Computed values

Within DFT-PBEsol, orthorhombic Cd3BeSe2Te2 in No. 25 (in the BeHg3Se2Te2 lattice) is found to have a median energy of optical excitations of 4.457 eV.
Within DFT-HSE06, cubic Hf2CaBaO6 in No. 225 (in the BaSrHf2O6 lattice) (remark: doubtful) is found to have a direction-averaged hole mass m_h (harmonic mean) of 1.243 m0.